We ran r²SCAN on ScPtAuIn (space group F-43m) and found that its average Bader charge of Sc is 1.68 e, its average Bader charge of Pt is -1.34 e, its average Bader charge of Au is -0.99 e and its average Bader charge of In is 0.66 e.
When ZrRb2S3 (space group Cmcm) is calculated with r2SCAN+rVV10, the average Bader charge of Rb is 0.83 e, the average Bader charge of Zr is 2.11 e and the average Bader charge of S is -1.25 e.
We ran r2SCAN+rVV10 on InTl3Cs2Br6 (space group C2/m) and found that its average Bader charge of Cs is 0.83 e, its average Bader charge of Tl is 0.67 e, its average Bader charge of In is 0.72 e and its average Bader charge of Br is -0.73 e.
When ZnV2O10P2 (space group Fdd2) is calculated with r2SCAN+U, the average Bader charge of Zn is 1.47 e, the average Bader charge of V is 2.23 e, the average Bader charge of P is 3.88 e and the average Bader charge of O is -1.37 e.